Simulation summary

solid C14H29BN2 (SMILES C#CB(N(C(C)C)C(C)C)N(C(C)C)C(C)C), molecular crystal, space group Pbca, 8 formula units per primitive cell
functional: rev-vdW-DF2
remark: this method missed its lab check on differences between like compounds; this functional's sublimation energies depend on the pseudopotentials
static-lattice sublimation energy: 103.4 kJ mol⁻¹
ΔH_sub(298 K) estimated as ΔE_static − 2RT: 98.4 kJ mol⁻¹
cohesive energy of the crystal relative to unrelaxed molecules: 106.8 kJ mol⁻¹
energy change on relaxing an isolated molecule from its crystal geometry: -3.4 kJ mol⁻¹

Ga2O3 (amorphous), Ga atom (neighbours O at 1.82, 1.82, 1.85, 2.10 and 2.19 Å; nearest metal Ga at 2.94 Å; 2.52 Å from the defect) at interstitial H (charge +1; as a hydroxyl; nearest metals Ga at 2.5 Å, Ga at 2.5 Å, Ga at 2.6 Å, Ga at 2.8 Å and Ga at 2.8 Å)
functional: LAK ΔSCF on r2SCAN geometries
remark: not checked against measurements; a learned potential made the glass; without the cell's charged background, about 0.2 eV higher per unit of positive charge
Ga 2p core-level binding energy shift relative to the Ga average in the defect-free film: 0.12 eV

MgCl2 (10-14), ligand transfer Cl* + Zn(C2H5)2 → C2H5* + ZnCl(C2H5), which hands C2H5 to a top Mg atom (originally bonded to 5 Cl), 1.56 nm² supercell
functional: r2SCAN+rVV10
remark: the saddle may be that of another motion
ΔZPE of activation from the adsorbed state: -0.03 eV
zero-point vibrational energy correction to the TS energy, with separated reactants as the zero of energy: -0.03 eV

trigonal Ta2N in P-31m, No. 162, Ga incorporated on the N sublattice (GaN), lowest of the nonequivalent sites, elemental-reference or zero-vacancy-energy bounds for the rich limits, equilibrium with other compounds disregarded
functional: optB86b-vdW on r2SCAN geometries
remark: not checked against measurements
heat of solution of bulk gallium at the Ta-rich limit: 3.47 eV
heat of solution of bulk gallium at the N-rich limit: 6.57 eV